DFT results

Formula; Space group; Method; net spin moment [μB per atom]
RbMnVO4; R-3; PBE+U; 0.00